DFT results

Calculations on lanthanum oxytelluride (I4/mmm, tetragonal) with r²SCAN yield a density of 6.47 g/cm³, an energy above competing phases of -219 meV/atom and a cohesive energy of 6.46 eV/atom. Calculations on ordered In<sub>0.5</sub>Ga<sub>0.5</sub>As (Pna2<sub>1</sub>, orthorhombic) with r²SCAN yield a density of 5.45 g/cm³, an energy above competing phases of 17 meV/atom and a cohesive energy of 3.15 eV/atom. With r²SCAN, we obtain for ScCoGa (Pnma, orthorhombic) a density of 6.07 g/cm³, an energy above competing phases of 36 meV/atom, a cohesive energy of 4.34 eV/atom and a states at Fermi level of 0.65 per eV per atom. With r²SCAN+rVV10, we obtain for MoSi<sub>7</sub>Se<sub>8</sub>S<sub>7</sub>F (P1, triclinic) a density of 3.30 g/cm³, an energy above competing phases of 132 meV/atom and a cohesive energy of 4.14 eV/atom. Calculations on vanadium dioxide (I4/m, tetragonal) with r²SCAN yield a density of 3.83 g/cm³, an energy above competing phases of 79 meV/atom and a cohesive energy of 6.01 eV/atom. In the lab, VO2 (P21/c) shows a density of 4.65 g/cm³. In the lab, VO2 (P21/c) shows a cohesive energy of 5.96 eV per atom (heats of formation). With r²SCAN, we obtain for CsSbSe<sub>2</sub> (C2/m, monoclinic) (ISPIN = 1) a density of 4.29 g/cm³ and a cohesive energy of 2.87 eV/atom. Experimentally, CsSbSe2 (P21/c) has a density of 4.92 g/cm³ (direct density measurement). Calculations on triclinic KMoTe₂ (P1̄, #2) with r²SCAN+rVV10 yield a density of 6.01 g/cm³, an energy above competing phases of 184 meV/atom and a cohesive energy of 3.49 eV/atom. Calculations on Zr<sub>31</sub>RuO<sub>64</sub> (P-42m, tetragonal) with r²SCAN yield a density of 6.09 g/cm³, an energy above competing phases of 44 meV/atom and a cohesive energy of 7.41 eV/atom.